| Formula | Space group | Theory | Result |
|---|---|---|---|
| MgZr₃N | Cmcm, no. 63 | r2SCAN meta-GGA | bare plasma frequency ωpl 2.89 eV; Fermi velocity vF (rms) 3.63 ×10⁵ m/s; λ × ρ0 22.6 ×10⁻¹⁶ Ω m²; minimum plasma frequency 1.84 eV; ħω_p (max) 4.02 eV; ρ × λ (best axis) 12.4 ×10⁻¹⁶ Ω m² |
| SrPdSi | P2₁/c, no. 14 | r2SCAN meta-GGA | bare plasma frequency ωpl 2.53 eV; Fermi velocity vF (rms) 4.68 ×10⁵ m/s; λ × ρ0 37.2 ×10⁻¹⁶ Ω m²; minimum plasma frequency 2.24 eV; ħω_p (max) 2.78 eV; ρ × λ (best axis) 32.6 ×10⁻¹⁶ Ω m² |
| Sc₄GeSiC₂ | P-6m2, no. 187 | r2SCAN meta-GGA | bare plasma frequency ωpl 4.92 eV; Fermi velocity vF (rms) 9.59 ×10⁵ m/s; λ × ρ0 19.8 ×10⁻¹⁶ Ω m²; minimum plasma frequency 0.91 eV; ħω_p (max) 5.99 eV; ρ × λ (best axis) 13.4 ×10⁻¹⁶ Ω m² |
| LiScPdAl | F-43m, no. 216 | r2SCAN meta-GGA | bare plasma frequency ωpl 4.02 eV; Fermi velocity vF (rms) 3.64 ×10⁵ m/s; λ × ρ0 11.6 ×10⁻¹⁶ Ω m² |
| CaAg8Zn4 | I4/mmm | r2SCAN meta-GGA | bare plasma frequency ωpl 6.51 eV; Fermi velocity vF (rms) 9.44 ×10⁵ m/s; λ × ρ0 11.4 ×10⁻¹⁶ Ω m²; minimum plasma frequency 6.35 eV; ħω_p (max) 6.80 eV; ρ × λ (best axis) 10.1 ×10⁻¹⁶ Ω m² |
| HfTiPd | P4/mmm, no. 123 | r2SCAN meta-GGA | bare plasma frequency ωpl 4.06 eV; Fermi velocity vF (rms) 4.14 ×10⁵ m/s; λ × ρ0 13.5 ×10⁻¹⁶ Ω m²; minimum plasma frequency 3.38 eV; ħω_p (max) 4.36 eV; ρ × λ (best axis) 11.9 ×10⁻¹⁶ Ω m² |
| V₃PtN | C2/m, no. 12 | r2SCAN meta-GGA | bare plasma frequency ωpl 2.46 eV; Fermi velocity vF (rms) 1.92 ×10⁵ m/s; λ × ρ0 17.0 ×10⁻¹⁶ Ω m²; minimum plasma frequency 2.00 eV; ħω_p (max) 2.97 eV; ρ × λ (best axis) 12.0 ×10⁻¹⁶ Ω m² |
| VRh2Pt8 | C2/m | r2SCAN meta-GGA | bare plasma frequency ωpl 4.06 eV; Fermi velocity vF (rms) 2.89 ×10⁵ m/s; λ × ρ0 9.78 ×10⁻¹⁶ Ω m²; minimum plasma frequency 3.75 eV; ħω_p (max) 4.41 eV; ρ × λ (best axis) 8.50 ×10⁻¹⁶ Ω m² |
| Sc₈AsSe₄S₃ | R-3m, no. 166 | r2SCAN meta-GGA | bare plasma frequency ωpl 3.63 eV; Fermi velocity vF (rms) 4.47 ×10⁵ m/s; λ × ρ0 18.0 ×10⁻¹⁶ Ω m²; minimum plasma frequency 2.86 eV; ħω_p (max) 3.96 eV; ρ × λ (best axis) 15.4 ×10⁻¹⁶ Ω m² |
| LaGaSn | P3m1 | r2SCAN meta-GGA | bare plasma frequency ωpl 1.04 eV; Fermi velocity vF (rms) 5.65 ×10⁵ m/s; λ × ρ0 270 ×10⁻¹⁶ Ω m²; minimum plasma frequency 0.85 eV; ħω_p (max) 1.12 eV; ρ × λ (best axis) 237 ×10⁻¹⁶ Ω m² |
| ScHfFe₂ | Fm-3m, no. 225 | r2SCAN meta-GGA | bare plasma frequency ωpl 3.56 eV; Fermi velocity vF (rms) 2.60 ×10⁵ m/s; λ × ρ0 11.1 ×10⁻¹⁶ Ω m² |
| Ti2PdC | P63/mmc | r2SCAN meta-GGA | bare plasma frequency ωpl 3.81 eV; Fermi velocity vF (rms) 2.88 ×10⁵ m/s; λ × ρ0 10.8 ×10⁻¹⁶ Ω m²; minimum plasma frequency 3.62 eV; ħω_p (max) 3.91 eV; ρ × λ (best axis) 10.1 ×10⁻¹⁶ Ω m² |